Simulation summary

Q: What does HSE06-D3(BJ)//r2SCAN+rVV10 give for the ligand transfer F* + SiI4 → I* + SiFI3, which hands I to a top Hf atom (originally bonded to 6 F) on (100)-oriented HfF4 surface (periodic surface cell, 1.52 nm² in area) (remark: not checked against measurements)?
A: The adsorption energy before reaction (negative if bound) is -0.79 eV, the ΔE from separated reactants to adsorbed products, prior to desorption is -0.72 eV and the ΔE_rxn (separated reactants → separated products, lowest-energy surface configuration found) is -0.15 eV.

Task: estimate the binary-encounter-Bethe (BEB) theory on G0W0 levels//ωB97X-D3(BJ) result for gaseous Se(NH2)(OiPr) (name: amido(isopropoxo)selenium) (remark: not checked against measurements).
Answer: σ_ion (total, electron impact, 70 eV) 17.6 Å², σ_ion (total, electron impact, 100 eV) 17.1 Å², σ_ion (total, electron impact, 200 eV) 13.5 Å², σ_ion (total, electron impact, 500 eV) 7.90 Å² and σ_ion (total, electron impact, 1000 eV) 4.78 Å²

Q: What does harmonic transition-state theory on rev-vdW-DF2 give for the reaction cyclo[C(CH3)(NCH3)N(CH3)SiH2]* → SiH2N(C(CH3)(NCH3))(CH3)* on Ni/Si-terminated NiSi(010) (axes b < a < c) (remark: this method missed its lab check on barriers; a bond is so stretched that an adsorbate may be little more than its pieces; the barrier may be far too high, as the path may not begin at the reactant's lowest pose; the path may not begin at the reactant's pose)?
A: The log10(k_f/s⁻¹) at 200 °C is 8.5, the log10(k_f/s⁻¹) at 300 °C is 9.4 and the log10(k_f/s⁻¹) at 400 °C is 10.0.

Q: What does DFT-r2SCAN give for a vacancy of Ge next to interstitial O in zinc-blende SiGe [F-43m] (an ordered alloy, net spin 1 μB at charge -1 and 0 μB at charge -2) (remark: the same atoms are lower as another defect; this method missed its lab check)?
A: The E(2−/−) - E_VBM is 0.65 eV and the E_CBM - E(2−/−) is 0.12 eV.

Task: estimate the DFT-HSE06 result for an O vacancy with added F near the interface of Si4O5N2 on Si(001) (0.6 Å into the Si from interface 2) (remark: one site in one model).
Answer: total spin magnetization in charge state 0 1 μ_B, shortest interatomic distance from the F atom to a bonded neighbour, Si, charge state 0 1.587 Å, IAO charge on the fluorine atom (q = 0) -0.53 e and highest Hirshfeld atomic spin density, on Si, q = 0 0.49 μ_B

Q: What does HSE06 ΔSCF on r2SCAN+rVV10 geometries give for a C atom (bonded to 3 H and C; one of 2 alike) of intact adsorbed AlMe2(OiPr) on hydroxylated monoclinic ZrO2(-111), with 4.5 bridging OH per nm² (coverage 0.75 per nm²) (remark: its lab check passed, but had no case like this; a bond of the surface opens)?
A: The C 1s BE (vs. E_vac of the adsorbate-free surface, one-point calibration to experiment) is 289.30 eV.

Task: estimate the LDA on r2SCAN+rVV10 geometries result for a free-standing Hf0.5Zr0.5O2 slab (parent phase: tetragonal P42/nmc, orientation: (101), cation layers: 6) (indexed on a 3.6 × 3.6 × 5.2 Å cell, Hf and Zr in alternate planes, bare, 2 Sc for Hf and 1 O vacancy per 45 Å² cell, dopants in the second cation layer) (remark: not checked against measurements; the doped film is only metastable).
Answer: Sc solution energy with bixbyite Sc2O3 as source and monoclinic HfO2 as sink -0.071 eV per Sc and doping-induced shift of the dopant-side vacuum level relative to the far-side vacuum level -0.89 eV

Q: What does PBEsol on r2SCAN geometries give for zirconium diffusion via vacancies in molybdenum monocarbide [P-6m2, #187] (substitutional on the Mo site, paired with V_Mo) (remark: not checked against measurements)?
A: The E_b(solute–vacancy), with E_b > 0 for attraction is 0.52 eV.

Q: What does DFT-r2SCAN give for a self-supporting film (orientation (100), thickness 0.45 nm) of hafnium mononitride [Fm-3m, #225] (2-layer slab) (remark: this method missed its lab check on elements' work functions)?
A: The WF is 2.80 eV.

Task: estimate the rev-vdW-DF2 result for Al in place of one W atom 3.1 Å below the W(100) surface.
Answer: height h of Al above the top atoms of the bare surface -3.09 Å, shift of Al from its lattice site 0.03 Å, nearest Al–W separation 2.73 Å, Bader charge of the aluminum atom 1.43 e and greatest distance moved by a host atom 0.10 Å

Q: What does PBE0-D3(BJ)//ωB97X-D3(BJ) give for the reactant complex of the gas-phase protolysis Pt(CH3)2(cod) + HBr → Pt(CH3)(cod)Br + CH4 (singlet; cod: 1,5-cyclooctadiene) (remark: not checked against measurements)?
A: The enthalpy minus the summed enthalpies of the isolated reactants, all at 298 K is -36.4 kJ mol⁻¹.

Q: What does HSE06 on r2SCAN geometries give for an O atom (bonded to 4 In; 3.04 Å from the defect) at an O vacancy holding one H (charge +1; as H on metal; the missing O was bonded to 4 In; nearest metals In at 2.3 Å, In at 2.4 Å, In at 2.5 Å, In at 2.5 Å and In at 3.0 Å) in amorphous In2O3 (remark: such values missed their lab check; a learned potential made the glass)?
A: The oxygen-17 quadrupolar coupling C_Q is 0.71 MHz.

Task: estimate the rev-vdW-DF2 result for atomic Cl adsorbed on Al/Co-terminated CoAl(110) precovered with 5.5 C2H5 per nm² (0.91 nm² cell) (remark: the layer rearranges into a higher form than its reference, and a lower one may exist; the search may have missed a lower arrangement of the layer).
Answer: shortest adsorbate-to-substrate Cl–Co bond distance 2.33 Å and shortest adsorbate-to-substrate Cl–Al bond distance 2.40 Å

Task: estimate the rev-vdW-DF2 on r2SCAN+rVV10 geometries result for the reaction Ga-O + H2O → Ga-OH + H-O of one molecule with one Ga-O bond in amorphous InGaZnO4 (at one 1.84 Å bond picked as typical, with the attacked Ga bonded to 4 O, and the leaving O to 2 Ga and 1 Zn at angles of 115° and 122° to the bond) (remark: the same calculation in r2SCAN+rVV10 missed its lab check on reaction energies; a learned potential made the glass; other bonds change too; the search is unsure in glasses with a metal; the attacked bond doesn't fully break).
Answer: reaction energy relative to the gas-phase molecule and the pristine glass (negative = exothermic) 1.14 eV

Q: What does optB88-vdW//rev-vdW-DF2 give for CH3CH2I(ads) → C2H5(ads) + I(ads) on Mo(110) at a C6H6 precoverage of 1.7 nm⁻² (slab area 1.75 × 10⁻¹⁴ cm² per cell) (remark: the same calculation in rev-vdW-DF2 missed its lab check on clean surfaces' barriers; the clean surface's cell may differ in width; further bonds break past the saddle)?
A: The change in transition-state energy from the clean surface, with both energies relative to the gas is -0.18 eV.

Q: What does transition-state theory on r2SCAN+rVV10 give for the reaction S-S + HBr → S-Br + H-S of one molecule with one S-S bond in a-GeS2 (at one 2.06 Å bond picked as typical, with the attacked S bonded to 2 S, and the leaving S to 1 S and 1 Ge at an angle of 96° to the bond) (remark: not checked against measurements; a learned potential made the glass; may be several orders of magnitude too high; no tunnelling or back reaction)?
A: The intrinsic rate constant at 25 °C with the molecule in place at the bond (log10 of the value in s⁻¹) is -13.6 and the log10 of the reaction rate per bond in s⁻¹ at 25 °C, in equilibrium with the gas at 1 bar is -19.5.

Q: What does DFT-r2SCAN give for a germanium vacancy close to the interface between SiO2 and Si0.5Ge0.5(001) strained to the Si lattice constant (6.2 Å into Si0.5Ge0.5 from interface no. 2, site having 2 Ge and 2 Si atoms as bonding partners) (remark: one site in one model; one charge is only metastable; a nearby site is lower; a lower state of another sort isn't counted; not converged with the cell's size; the same calculation in HSE06 missed its lab check)?
A: The thermodynamic charge-state transition energy (-2/-3) from the valence band top of Si0.5Ge0.5 is 0.98 eV.

Task: estimate the r2SCAN on HSE06 geometries result for the silicon–vacancy complex (SiB–VN) in hexagonal boron nitride (at the measured lattice, charge +1, spin 1/2, about C2 symmetry, nucleus: N with 3 B at 1.42 to 1.47 Å, 1.42 Å from the atom with the most spin, mean of 2 alike) (remark: in a test radical the isotropic part was over 25% off the all-electron value).
Answer: a_iso(¹⁴N) 2.57 MHz and ¹⁴N anisotropic hyperfine constant b (A∥ = a + 2b) 0.92 MHz

Task: estimate the rev-vdW-DF2 result for CH3OH(ads) → CH2OH(ads) + H(ads) on Ru(0001) at a CO precoverage of 9.8 nm⁻² (slab area 1.02 × 10⁻¹⁴ cm² per cell) (remark: this method missed its lab check on clean surfaces' barriers).
Answer: reaction barrier measured from the adsorbed reactant 1.15 eV, activation energy of the reverse reaction from the separately adsorbed products 0.97 eV and change in transition-state energy from the clean surface, with both energies relative to the gas 0.20 eV

Task: estimate the DFT-r2SCAN result for an In atom (bonded to 6 O; 2.34 Å from the defect) at an O vacancy (charge 0; the missing O was bonded to 1 In and 2 Ga; nearest metals Ga at 1.5 Å, Ga at 1.7 Å, In at 2.3 Å, In at 3.5 Å and In at 3.6 Å) in indium gallium oxide (amorphous, 1 In per 1 Ga) (remark: not checked against measurements; a learned potential made the glass; with the core hole its sign may differ).
Answer: In 1s XPS binding energy shift (initial-state approximation) referenced to the mean of all In sites in the defect-free film 0.01 eV and In 1s BE shift (initial state only, same atom, defective minus pristine) -0.04 eV

Task: estimate the r2SCAN ΔSCF on r2SCAN+rVV10 geometries result for a Cl atom (bonded to Al; accepting an H bond from O) of intact adsorbed AlMe2Cl on hydroxyl-covered anatase TiO2(001) with a terminal OH density of 4.7 × 10¹⁴ cm⁻² (θ = 0.78 nm⁻²) (remark: its lab check passed, but had no case like this; the real surface's full reconstruction is left out; at best metastable, as a reacted form is lower).
Answer: Cl 2p3/2 BE (vs. E_vac of the adsorbate-free surface, one-point calibration to experiment) 203.76 eV

Q: What does DFT-HSE06 give for a molybdenum dopant on a titanium site (MoTi) in antiferrodistortive strontium titanium oxide (charge 0, spin 1, about C4h symmetry, nucleus: Mo with 6 O at 1.96 to 2.02 Å, part of the defect and with the most spin) (remark: transition-metal guests' couplings missed their lab check; some of the distortion may be the host's own; the orbital term is left out, and may be large)?
A: The smallest-magnitude principal value of the ⁹⁵Mo hyperfine tensor is 49.7 MHz, the intermediate-magnitude principal value of the ⁹⁵Mo hyperfine tensor is 92.9 MHz, the largest-magnitude principal value of the ⁹⁵Mo hyperfine tensor is 92.9 MHz and the core contribution to the Fermi contact term of ⁹⁵Mo is 15.1 MHz.

Task: estimate the rev-vdW-DF2 result for AlH2I(ads) → AlH2(ads) + I(ads) on Al/Cu-terminated θ-CuAl2(101) (remark: this method puts whole depositions too far uphill).
Answer: reaction energy with each species adsorbed separately -0.12 eV

Q: What does rev-vdW-DF2 give for an ordered monolayer of the thiol C6HF5S (R-SH → RS* + H*, R = pentafluorophenyl, H* on a surface anion) on bare SnO2(110) in the rutile structure (1.86 molecules per square nanometre, with 2 in the computational cell) (remark: sensitive to the slab's thickness)?
A: The average number of molecule–surface bonds is 1 per molecule and the bond length ⟨r(S_mol–Sn_surf)⟩ is 2.54 Å.

Task: estimate the r2SCAN ΔSCF on r2SCAN+rVV10 geometries result for an In atom (in C2H6In; bonded to 2 C, and to 2 O of the surface) of the adsorbed product of the step O-H* + InMe3 → O-InMe2* + CH4 on α-quartz SiO2(10-10) (vicinal silanol density 7.6 nm⁻²) (θ = 0.76 nm⁻²) (remark: its lab check passed, but had no case like this; its calibration, in a metal, may not carry over; the product may have lower forms).
Answer: In 3d5/2 BE (vs. E_vac of the adsorbate-free surface, one-point calibration to experiment) 450.61 eV

Q: What does DFT-r2SCAN give for an O atom (bonded to 1 In and 2 Ga; 2.64 Å from the defect) at an O vacancy holding one H (charge -1; as H on metal; the missing O was bonded to 2 In, 1 Ga and 1 Zn; nearest metals Ga at 2.1 Å, In at 2.2 Å, Zn at 2.2 Å, In at 2.4 Å and Zn at 3.2 Å) in amorphous In-Ga-Zn oxide (In:Ga:Zn = 1:3:2) (remark: such values missed their lab check; a learned potential made the glass; it may ionize in a larger cell; metals trap two of the electrons, and in HSE06 such forms are almost never as stable as charge +1)?
A: The oxygen-17 quadrupolar coupling C_Q is 5.98 MHz and the asymmetry parameter η of the electric field gradient tensor is 0.20.

Q: What does PBEsol on r2SCAN geometries give for C on N's site (in the electrode's outer plane; nearest its centre are C at 0.0 Å, Ti at 2.0 Å and Ti at 2.1 Å) in a stack of monoclinic HfO2(010) between TiN(001) electrodes (remark: atoms' shifts narrowly missed their lab check; one small model of the interface; the stack has a lower, rebuilt form)?
A: The initial-state contribution to the defect-induced Ti 2p binding-energy shift of an atom 2.0 Å from the defect's center is -0.24 eV, the initial-state contribution to the defect-induced Ti 2p binding-energy shift ΔE_B, averaged over 3 atoms at a distance of 2.1 Å from the defect center is -0.20 eV, the initial-state contribution to the defect-induced Ti 2p binding-energy shift of an atom 2.2 Å from the defect's center is -0.08 eV, the initial-state contribution to the defect-induced N 1s binding-energy shift ΔE_B, averaged over 2 atoms at a distance of 2.9 Å from the defect center is -0.01 eV, the initial-state contribution to the defect-induced O 1s binding-energy shift of an atom 2.9 Å from the defect's center is -0.04 eV and the initial-state contribution to the defect-induced N 1s binding-energy shift ΔE_B, averaged over 5 atoms at a distance of 3.0 Å from the defect center is -0.03 eV.

Task: estimate the DD-PBE0 on HSE06 geometries result for La on Hf's site next to S on O's site in monoclinic HfO2 [P21/c] (charge 0, spin 1/2, on the O site with 3 Hf at a mean 2.08 Å, about C1 symmetry, nucleus: S with 2 O at 2.32 to 2.55 Å, 3 Hf at 2.45 to 2.74 Å and 1 La at 2.94 Å, part of the defect and with the most spin) (remark: this charge is never the stable one).
Answer: ³³S nuclear quadrupole coupling constant -30.2 MHz and integrated spin magnetization in the atom's Voronoi volume 0.545 electrons

Q: What does r2SCAN+rVV10 on rev-vdW-DF2 geometries give for an ordered monolayer of the aminosilane C16H34F3NSi (O-H* + R-SiMe2(NMe2) → O-SiMe2R* + HNMe2, R = 12,12,12-trifluorododecyl) on 4H-SiC(0001), with one OH on each top Si atom (3.05 molecules per square nanometre, with 1 in the computational cell) (remark: this kind of calculation missed its lab check; on the hexagonally stacked one of this polytype's two terraces; such changes were mostly too negative; the uncoated slab has two close forms, which differ in work function; the reference surface relaxed to a lower form)?
A: The work function change upon coating (vacuum level shift, no band bending) is 1.16 eV.

Task: estimate the r2SCAN+rVV10 result for the band of the Hf-Cl stretch of Cl bonded to Hf (mixed with the motion of the slab's own bonds; the lower in wavenumber of 2 such; 2 modes per cell) at the reacting site before the step HfCl3* → HfCl2* + Cl* (earlier: HfCl4 dissociates at its bond to Cl) on bare Si(100), with buckled dimers (p(2×2)) (1.2 nm² cell) (remark: less sure, as it couples to atoms that were held).
Answer: participation of the named motion in the band 55 %

Task: estimate the DFT-r2SCAN result for single hydrogen atom at an oxygen vacancy site in amorphous In-Si-Zn oxide, cation ratio In:Si:Zn = 3:1:2 (defect charge -1, H lying 2.52 Å from the closest O and bound to Zn at 1.77 Å and to In at 2.06 and 2.11 Å) (remark: a learned potential made the glass; this method's wavenumbers just missed their lab check).
Answer: ω_max of H (harmonic) 1339 cm^-1 and q_Bader(H) -0.48 e

Task: estimate the r2SCAN on r2SCAN+rVV10 geometries result for the reaction Al-O + NH3 → Al-NH2 + H-O of one molecule with one Al-O bond in a-Al3O3N (one representative 1.86 Å bond, attacked Al coordinated by 5 O and 1 N, leaving O by 3 Al at 129° and 140° to that bond) (remark: the same calculation in r2SCAN+rVV10 missed its lab check on reaction energies; a learned potential made the glass; other bonds change too; the search is unsure in glasses with a metal; includes a lasting rearrangement of the glass).
Answer: reaction energy relative to the gas-phase molecule and the pristine glass (negative = exothermic) 2.71 eV